Simulation summary

When Zr3TiN4 (#139) is calculated with MS1, the average DOS within approximately ±0.4 eV of the Fermi level is 0.391 states/eV per atom. When a neutral Y vacancy (VY) (site 1 of 2) in Y2HfZrN4 (#10) (64-site supercell) is calculated with DFT-PBEsol (remark: doubtful), the average DOS within approximately ±0.4 eV of the Fermi level is 0.181 states/eV per atom. When Sr3Zn2Sn2 (#71) is calculated with optB86b-vdW, the average DOS within approximately ±0.4 eV of the Fermi level is 0.513 states/eV per atom. When Ga at the Al position (GaAl) (5-fold site) in LaAl3Si (#107) (1 out of 15) is calculated with vdW-DF3-opt2, the average DOS within approximately ±0.4 eV of the Fermi level is 0.443 states/eV per atom. When LaCo2 (#191) is calculated with DFT (r2SCAN), the average DOS within approximately ±0.4 eV of the Fermi level is 0.707 states/eV per atom, the spin polarisation near the Fermi level is -22.16 % and the maximum local spin moment is 1.626 μ_B. When Be substituting for Co in L12 TaCo3 (Pm-3m) (1 in 24) is calculated with hybrid DFT (HSE06), the average DOS within approximately ±0.4 eV of the Fermi level is 0.345 states/eV per atom. We ran hybrid DFT (HSE06) on a neutral Al-on-Pt antisite defect (AlPt) (12-fold site) in Pt2PdAl (#69) (32-site supercell) and found that its average DOS within approximately ±0.4 eV of the Fermi level is 0.345 states/eV per atom. When Ni5O8 (#12) is calculated with DFT-PBEsol (remark: not the ground state; doubtful: the moment doesn't fit the electron count, so bands are partly filled on this k-mesh), the average DOS within approximately ±0.4 eV of the Fermi level is 0.517 states/eV per atom, the spin polarisation near the Fermi level is -16.31 % and the maximum local spin moment is 0.977 μ_B. We ran vdW-DF-cx on Ir at the Co position (IrCo) in B2 CoGa (#221) (1 out of 16) and found that its average DOS within approximately ±0.4 eV of the Fermi level is 0.591 states/eV per atom, its spin polarisation near the Fermi level is 4.11 %, its total magnetic moment per cell is 1.125 μ_B and its maximum local spin moment is 0.204 μ_B. We ran HISS on Sb substituting for Mo in CaMoO3 (Pnma) (1 in 8) and found that its average DOS within approximately ±0.4 eV of the Fermi level is 0.078 states/eV per atom. We ran hybrid DFT (HSE06) on a neutral Ge vacancy in CuGePSe (R3m) (28-atom cell) and found that its average DOS within approximately ±0.4 eV of the Fermi level is 0.319 states/eV per atom. When a neutral Ni-on-Si antisite defect (NiSi) in Ni2Si (#59) (36-site supercell) is calculated with HSE03, the average DOS within approximately ±0.4 eV of the Fermi level is 0.428 states/eV per atom.